- ZnGaPS (R3m): HSE06 minimum vertical separation between the two lowest conduction bands near the CBM (HSE06, up to 5 eV) 0.23 eV
- Ga4SnSb2Se (I-42m): HSE06 minimum vertical separation between the two lowest conduction bands near the CBM (HSE06, up to 5 eV) 0.64 eV
- Cu2ZnGeTe2S2 (C2): HSE06 minimum vertical separation between the two lowest conduction bands near the CBM (HSE06, up to 5 eV) 1.21 eV
- Ba2BiInSe5 (Cmc21): HSE06 minimum vertical separation between the two lowest conduction bands near the CBM (HSE06, up to 5 eV) 0.02 eV